First-principles data

compound; symmetry; system; theory; remark; result
amorphous gallium-zinc oxide (1:5 Ga:Zn); -; "Zn atom (bonded to 4 O; 3.12 Å from the defect) at an O vacancy holding one H (charge -1; as H on metal; the missing O was bonded to 5 Zn; nearest metals Zn at 2.0 Å, Zn at 2.0 Å, Zn at 2.2 Å, Zn at 2.4 Å and Zn at 2.5 Å)"; DFT (r2SCAN); "such values missed their lab check; a learned potential made the glass; it may ionize in a larger cell; metals trap two of the electrons, and in HSE06 such forms are almost never as stable as charge +1"; "C_Q(⁶⁷Zn) 21.4 MHz; asymmetry parameter of the nuclear quadrupole interaction 0.19"
B4 zinc monoxide; -; molybdenum incorporated on the zinc sublattice, charge +3, spin 1/2, about Cs symmetry, nucleus: O with 1 Mo at 1.96 Å and 3 Zn at 2.09 to 2.13 Å, 1.96 Å from the atom with the most spin; DD-PBE0 on HSE06 geometries; -; "isotropic ¹⁷O hyperfine constant A_iso -1.96 MHz; electron–nuclear dipolar coupling constant T for ¹⁷O (A∥ = A_iso + 2T) -10.2 MHz; ¹⁷O quadrupolar coupling constant CQ 1.60 MHz; spin density integrated over the atom's Voronoi cell 0.059 electrons"
amorphous InGaZnO4 of low density (5.24 g/cm³); -; "O atom (of a hydroxyl; neighbours Ga at 1.94 Å (which has 5 O), In at 2.31 Å (6 O); H at 0.968 Å; 0.97 Å from the defect) at interstitial H (charge +1; as a hydroxyl; nearest metals Ga at 2.4 Å, Ga at 2.6 Å, In at 2.8 Å, In at 3.1 Å and Zn at 3.3 Å)"; DFT (r2SCAN); "not checked against measurements; a learned potential made the glass; includes a lasting rearrangement of the glass; without the cell's charged background, about 0.2 eV higher per unit of positive charge; with the core hole its sign may differ"; "initial-state contribution to the O 1s binding energy shift from the average over O atoms in the defect-free film 0.58 eV; initial-state O 1s core-level shift (CLS) from the same atom's binding energy in the pristine structure 0.71 eV"
Dy2O3; Ia-3; Fe on Dy's site, on the 8a site with 6 O neighbours at a mean 2.28 Å; DD-RSH-CAM; "less sure for a partly filled d or f shell; the host's gap may be too wide; this method missed its lab check"; "E(+/0) - E_VBM 1.55 eV; E_CBM - E(+/0) 5.18 eV; E(0/-) - E_VBM 4.80 eV; E_CBM - E(0/-) 1.93 eV"
one Ti atom on free-standing pristine monolayer 1H-MoS2, at 4% biaxial tension; -; -; HSE06+rVV10 on r2SCAN+rVV10 geometries; the same calculation in r2SCAN+rVV10 missed its lab check; binding energy at the most stable site, relative to the free atom (positive = bound) 3.64 eV
baddeleyite (zirconium(IV) oxide); -; complex formed by yttrium incorporated on the zirconium sublattice and carbon incorporated on the oxygen sublattice, charge +2, at a 3-fold site of O, C1 symmetry, local vibrational mode: the 2nd highest of 2, mainly a stretch of O-C; PBEsol at r2SCAN's lattice; its lab check passed, but had no case like this; vibrational frequency in the harmonic approximation 934 cm⁻¹
MgO in the rock-salt structure; -; (111) film at 0% biaxial strain, space group Fm-3m, pseudocubic axes a ≤ b ≤ c; DFT (LDA); "the same calculation in r2SCAN+rVV10 missed its lab check; r2SCAN+rVV10 missed a lab check of how strain shifts anatase's soft mode"; "fractional soft-mode contribution to ε_ion along a 1; relative contribution of the soft mode to the lattice dielectric constant along b 1; soft-mode fraction of the ionic dielectric constant along c 1"
pristine β-Si3N4(0001); -; "C atom (bonded to H, 2 C and Pt; one of 2 alike) of intact adsorbed Pt(MeCp)Me3, at a coverage of 0.67/nm²"; r2SCAN on r2SCAN+rVV10 geometries; "the surface is metastable, as it has a lower form; partly dissociated, with a bond stretched by over 18%; at best metastable, as a reacted form is lower"; "Bader effective charge of carbon in the ground state -0.02 e; Bader charge on core-ionised C, counting the hole's positive charge -1.19 e; Bader electron gain ΔN of the adsorbate in response to core ionization (overestimates the transferred charge) 0.20; peak-to-peak variation of the initial-state carbon 1s shift among like atoms 0.12 eV"
clean Si0.25Ge0.75(001)-(2×1) surface; -; band of the scissor of PH2 bonded to Si (one mode per cell) at the reacting site after the step PH3(g) → PH2* + H* (at the two atoms of one dimer (bare Si and bare Si)), A_cell = 2.5 nm²; DFT (PBEsol); "not checked against measurements; the product may have lower forms; rough, from few k-points"; in-plane IR intensity per cell (x + y) 26 km/mol
HfZrO4; Pc; Y on Zr's site next to interstitial H, an ordered alloy, in its lowest form at each charge; DD-r2SCAN; not checked against measurements; "Ω_rel at q = 0 7.4 Å^3; formation energy sensitivity to equibiaxial tensile strain in the (001) plane for the defect with charge 0, ∂E_form/∂ε -132 meV/%; strain derivative of the defect formation energy under uniaxial tension along [100], charge state 0 -38 meV/%"
interstitial La in amorphous WSi2; -; optimized from starting points in the largest free-volume pockets, avg. over sites; PBEsol on r2SCAN geometries; "not checked against measurements; a learned potential made the glass"; solution energy relative to bulk La -0.50 eV
short-circuited Ru(0001)/wurtzite AlN(0001)/Ru(0001) capacitor; -; 8 cation planes thick, hcp Ru strained to fit the film, abrupt single-domain model, with 1 N added for each outermost cation at its top interface, polarized away from the top interface; TASK on r2SCAN+rVV10 geometries; not checked against measurements; electric field in the film perpendicular to the interfaces (positive in the polarisation direction) -1.0 MV/cm
SiO2/Si0.75Ge0.25(110) interface with the Si0.75Ge0.25 strained to Si; -; Si dangling bond (backed by three Si, a centre of the Pb family) with added OH near the interface, at a depth of 0.8 Å in the Si0.75Ge0.25 from interface 2; DFT (r2SCAN); "one site in one model; the site was built around H, so may be tight; a lower structure may be missing; not checked against measurements"; "free-radical OH binding energy (positive for binding), total charge 0 unchanged 4.39 eV; ΔEb (positive if bound) relative to a free OH radical for EF = E_VBM(Si0.75Ge0.25) 4.39 eV; E_bind (gas-phase OH radical reference, >0 = bound), EF at midgap of Si0.75Ge0.25 4.39 eV; binding energy relative to the gas-phase OH radical (positive when bound), Fermi energy at the CBM of Si0.75Ge0.25 4.39 eV"
interstitial H near the interface of amorphous Al2O3 on monolayer MoS2; -; 1.0 Å into the amorphous Al2O3 from interface 1, bonded to 1 O at charge +1, bonded to 1 S at charge -1; HSE06+D3(BJ); "one site in one model; one charge is only metastable; not converged with the cell's size; its depth differs with its charge; this method missed its lab check"; "trap level Et(+1/-1) measured from EV of the MoS2 monolayer 2.77 eV; adiabatic (+1/-1) trap level below the monolayer MoS2 conduction band -0.65 eV; E(+1/-1) − EV, with EV of amorphous Al2O3 3.35 eV; (+1/-1) charge transition level below the CBM of amorphous Al2O3 2.09 eV"
one Ta atom on free-standing monolayer 1H-MoS2 with one S vacancy in the upper face, at 2% biaxial tension; -; -; rev-vdW-DF2 on r2SCAN+rVV10 geometries; "not checked against measurements; from below, a trap on the path costs more to leave; leaving the opening costs more"; "permeation barrier through the sheet from the upper side, relative to the adsorption site where the atom lands 2.88 eV; ΔE‡ for upward passage through the sheet, relative to the landing site on the lower face 1.52 eV"
α-cristobalite SiO2(101) with 4.9 single silanols per nm²; -; "band of the O-H stretch of OH bonded to Hf (the 3rd highest in wavenumber of 3 such; one mode per cell) at the reacting site before the step Hf-O-H* + Ti(OMe)4 → Hf-O-Ti(OMe)3* + MeOH (earlier: HfCl4 binds at O-H and loses Cl as HCl, then H2O replaces the grafted group's Cl with OH, releasing HCl (three times)), 1.6 nm² cell"; r2SCAN+rVV10; such values missed their lab check in r2SCAN+rVV10; "vibrational frequency in the harmonic approximation 3807 cm⁻¹; fundamental frequency in the Morse oscillator model 3623 cm⁻¹; harmonic frequency with H replaced by D 2771 cm⁻¹"